Simulation summary

PET-MAD-S 1.6 (machine-learned potential) gives IrZn2 (space group P-62m) a bulk modulus B of 149 GPa.

DFT (PBEsol) gives Sc<sub>8</sub>In (space group I4/mmm) a bulk modulus B of 60 GPa.

DFT (PBEsol) gives CdAlSbSe (space group R3m) a bulk modulus B of 52 GPa.

DFT (PBEsol) gives MgSiAs2 (space group Pna21) a bulk modulus B of 62 GPa.

r2SCAN meta-GGA gives Ba<sub>2</sub>MgSeO<sub>6</sub> (space group Fm-3m) a bulk modulus B of 132 GPa.

DFT (PBEsol) gives NbRuCu (space group P6<sub>3</sub>/mmc) a bulk modulus B of 238 GPa.

DFT (PBEsol) gives CaB<sub>2</sub>SiO<sub>6</sub> (space group R-3) a bulk modulus B of 148 GPa.

PET-OMAD-S (machine-learned potential) predicts that Y3AlN (space group Pm-3m) has a bulk modulus B of 88 GPa.